compound; symmetry; system; functional; result; measured
alpha-PbO2-type tin dioxide; -; -; r2SCAN; "crystallographic density Dx 7.03 g/cc; atomisation energy per atom 4.83 eV atom⁻¹"; "SnO2 (cassiterite, P42/mnm): density 6.95 g/cm³ (single crystal); SnO2 (tetragonal, P42/mnm): cohesive energy 4.77 eV per atom (atomization enthalpy at 298 K, thermochemical cycle)"
Li2BeF4; I-42d; -; r2SCAN; "crystallographic density Dx 2.39 g/cc; energy relative to competing phases 7 meV atom⁻¹; atomisation energy per atom 4.82 eV atom⁻¹"; -
CsCrBr₃ (cesium chromium tribromide); P6₃/mmc, No. 194; -; r²SCAN+rVV10; "crystallographic density Dx 4.68 g/cc; energy relative to competing phases -12 meV atom⁻¹; atomisation energy per atom 3.27 eV atom⁻¹; electronic DOS g(EF) 0.11 per eV per atom"; -
K₂LiAlH₆ (potassium lithium aluminum hydride); R3̄m, No. 166; -; r2SCAN; "crystallographic density Dx 1.62 g/cc; energy relative to competing phases -21 meV atom⁻¹; atomisation energy per atom 2.46 eV atom⁻¹"; density 1.571 g/cm³
KTlTi₂S₄ (potassium thallium titanium sulfide); R3̄m, No. 166; -; r2SCAN; "crystallographic density Dx 4.58 g/cc; energy relative to competing phases 60 meV atom⁻¹; atomisation energy per atom 4.40 eV atom⁻¹; electronic DOS g(EF) 0.43 per eV per atom"; -
Sc₂Al intermetallic; P6̄2c, No. 190; -; r2SCAN; "crystallographic density Dx 2.97 g/cc; energy relative to competing phases 44 meV atom⁻¹; atomisation energy per atom 4.21 eV atom⁻¹; electronic DOS g(EF) 0.60 per eV per atom"; -
C1 Mn2 N2 O1; C2, No. 5; -; r2SCAN; "crystallographic density Dx 4.08 g/cc; atomisation energy per atom 5.21 eV atom⁻¹"; -
Mg₃Pd₄Pt₂Cu₃ intermetallic; Pmmm, No. 47; nonmagnetic calculation; r2SCAN; "crystallographic density Dx 10.50 g/cc; atomisation energy per atom 4.22 eV atom⁻¹; electronic DOS g(EF) 0.20 per eV per atom"; -
TiTaZn; P4/nmm; -; r2SCAN; "crystallographic density Dx 9.90 g/cc; energy relative to competing phases 108 meV atom⁻¹; atomisation energy per atom 4.77 eV atom⁻¹; electronic DOS g(EF) 0.66 per eV per atom"; -
LiAu2RhO4; P2/m; -; r2SCAN; "crystallographic density Dx 9.90 g/cc; energy relative to competing phases 26 meV atom⁻¹; electronic DOS g(EF) 0.42 per eV per atom"; -
Ba₂Pd₂Pb intermetallic; Fdd2, No. 43; -; r2SCAN; "crystallographic density Dx 7.94 g/cc; energy relative to competing phases 27 meV atom⁻¹; atomisation energy per atom 3.70 eV atom⁻¹; electronic DOS g(EF) 0.08 per eV per atom"; -
Na₂FeO₃ (sodium iron oxide); C2/m, No. 12; -; r2SCAN; "crystallographic density Dx 3.85 g/cc; atomisation energy per atom 4.23 eV atom⁻¹"; -
MnGaGe (manganese gallium germanide); P4/nmm, No. 129; -; r²SCAN+rVV10; "crystallographic density Dx 6.98 g/cc; energy relative to competing phases 33 meV atom⁻¹; atomisation energy per atom 3.66 eV atom⁻¹; electronic DOS g(EF) 0.37 per eV per atom"; -
As1 O3 Sb1; I4₁md, No. 109; -; PBE; "crystallographic density Dx 4.15 g/cc; energy relative to competing phases 19 meV atom⁻¹; atomisation energy per atom 4.24 eV atom⁻¹"; -
LuScAl2; Fm-3m; -; r2SCAN; "crystallographic density Dx 5.63 g/cc; energy relative to competing phases 22 meV atom⁻¹; atomisation energy per atom 4.32 eV atom⁻¹; electronic DOS g(EF) 0.29 per eV per atom"; -
B1 C1 W3; Cmcm, No. 63; -; r2SCAN; "crystallographic density Dx 16.39 g/cc; energy relative to competing phases 83 meV atom⁻¹; atomisation energy per atom 7.69 eV atom⁻¹; electronic DOS g(EF) 0.37 per eV per atom"; -
Ca2Fe3O7; P-1; -; r2SCAN; "crystallographic density Dx 4.68 g/cc; energy relative to competing phases 53 meV atom⁻¹; atomisation energy per atom 5.33 eV atom⁻¹"; -
Be1 Br4 Li4 Te1; P3m1, No. 156; -; r2SCAN; "crystallographic density Dx 3.29 g/cc; atomisation energy per atom 3.22 eV atom⁻¹"; -
LaPdGe₂ (lanthanum palladium germanide); Cmcm, No. 63; -; r2SCAN; "crystallographic density Dx 7.66 g/cc; energy relative to competing phases -15 meV atom⁻¹; atomisation energy per atom 4.83 eV atom⁻¹; electronic DOS g(EF) 0.33 per eV per atom"; -
Bi1 Br1 Mg1 S2; C2/m, No. 12; -; r2SCAN; "crystallographic density Dx 5.20 g/cc; energy relative to competing phases -24 meV atom⁻¹; atomisation energy per atom 3.33 eV atom⁻¹"; -
orpiment (arsenic trisulfide); -; -; r2SCAN; "crystallographic density Dx 3.18 g/cc; energy relative to competing phases -19 meV atom⁻¹; atomisation energy per atom 3.09 eV atom⁻¹"; "density 3.46 g/cm³ (orpiment, monoclinic); As2S3 (phase not stated): cohesive energy 3.32 eV per atom (heats of formation)"
NbF₃ (niobium trifluoride); Pm3̄m, No. 221; -; PBE; "crystallographic density Dx 3.46 g/cc; energy relative to competing phases 204 meV atom⁻¹; atomisation energy per atom 5.28 eV atom⁻¹; electronic DOS g(EF) 0.56 per eV per atom"; density 4.02 g/cm³
TiVCu₂Sn₂ intermetallic; P6₃/mmc, No. 194; -; r2SCAN; "crystallographic density Dx 7.79 g/cc; atomisation energy per atom 4.06 eV atom⁻¹; electronic DOS g(EF) 0.213 per eV per atom"; -
ScTiFe₄ intermetallic; P6₃mc, No. 186; -; r2SCAN; "crystallographic density Dx 6.23 g/cc; energy relative to competing phases 18 meV atom⁻¹; atomisation energy per atom 4.76 eV atom⁻¹; electronic DOS g(EF) 0.42 per eV per atom"; -